second intermediate in the aqueous cleavage of the Si-Ge bond of Si(GeH3)3-GeH3 (a cluster model of SiGe) by F⁻ with NH4⁺, 3 further explicit waters, etchant at 1 mol/L, its parts already together, associative path; at this point: with the bond broken and a new group on the center; B3LYP-D4/C-PCM; Si–Ge_LG distance (LG: leaving group): 3.834 angstrom; new Si–F bond length: 1.680 angstrom; entering group–reaction centre–leaving group bond angle: 175 deg